crystal, symmetry, system, functional, remark, result
single Ag_ad on clean Al2O3(0001) (α phase), -, -, PBEsol, the same calculation in r2SCAN+rVV10 missed its lab check on barriers, lowest hopping diffusion barrier 0.177 eV
reaction iPr-dad* → 2 CH3CH(CH3)NCH* on Ni/Si-terminated NiSi(111), -, "iPr-dad: 1,4-diisopropyl-1,4-diazabutadiene", harmonic transition-state theory on RPBE//rev-vdW-DF2, "the barrier may be too low, as DFT didn't follow the whole path", "log10(k_rev/s⁻¹) at 300 °C, per site at unit coverages 5.5; log10 of the reaction probability per incident gas molecule at 300 °C -0.6"
gaseous SiH2F(NsBu2), -, name: (di-sec-butylamino)fluorosilane, r2SCAN-D4//ωB97X-D3(BJ), not checked against measurements, vertical IP 8.14 eV; adiabatic ionisation potential (AIP) 7.67 eV
CH4* → CH3* + H* on Ir(111) already carrying 7.8 × 10¹⁴ CH/cm², -, slab cell with a surface area of 1.03 nm², optB88-vdW//rev-vdW-DF2, not checked against measurements, "reaction energy E_rxn, non-interacting separate adsorbates 0.38 eV"
tetragonal LaIrP, "I41md, no. 109", geometry optimized at the r²SCAN level, PBEsol + Boltzmann transport with a constant relaxation time, the same calculation in r2SCAN missed its lab check on Hall coefficients for a constant mean free path; a component's sign depends on the scattering that is assumed, "initial slope dρ_H/dB of the ordinary Hall resistivity for B ∥ a at 295 K (negative if electron-like) 1.71 ×10⁻¹⁰ m³/C; 295 K low-field ordinary Hall coefficient (B along c, electrons negative, holes positive) -0.905 ×10⁻¹⁰ m³/C; directional mean of the ordinary Hall coefficient for ω_cτ ≪ 1 at 295 K (R_H < 0 for electrons) 0.836 ×10⁻¹⁰ m³/C"
the reaction CCHCHCCHC* → CHCCHCHC* + C* on Rh(111) precovered with 6.0 O per nm², -, 1.01 nm² cell, optB88-vdW//rev-vdW-DF2, not checked against measurements, "reaction energy E_rxn, non-interacting separate adsorbates 0.47 eV"
gaseous SeF5, -, name: selenium pentafluoride, ωB97M-V//ωB97X-D3(BJ), -, F 2p component of the MO hosting the attached electron after geometry relaxation of the anion 65 %; Se 4s component of the MO hosting the attached electron after geometry relaxation of the anion 19 %; Se 4p component of the MO hosting the attached electron after geometry relaxation of the anion 14 %; RMS orbital radius of the additional electron in the relaxed negative ion 1.8 angstrom
tetragonal Hf0.5Zr0.5O2 in P42/nmc with Al at 6.25% and Si at 3.12% of the cation sites and O vacancies at 1.56% of the O sites for charge neutrality, -, "zero external stress, random alloy modelled by one Zr15Hf14Al2SiO63 SQS", PBEsol, "not checked against measurements; the tetragonal cell is distorted, and is tetragonal only on average", tr(ε_∞)/3 5.13